At the DFT-PBEsol level, wurtzite BeO with 25% Zn on the cation sublattice (σ = 0, single SQS configuration, Be36Zn12O48) (remark: not checked against measurements) shows a static dielectric constant perpendicular to c at fixed strain of 8.00, a static k value along c at fixed strain of 8.90, an ion-clamped dielectric constant perpendicular to c of 3.47 and an ε∞,∥ of 3.56.
At the hybrid DFT (HSE06) level, (Sr, Hf)-codoped w-AlN with Sr on 12.5% and Hf on 12.5% of cation sites (σ = 0, single SQS configuration, Al36Sr6Hf6N48) shows a static dielectric constant perpendicular to c at fixed strain of 9.76 and a static k value along c at fixed strain of 11.64.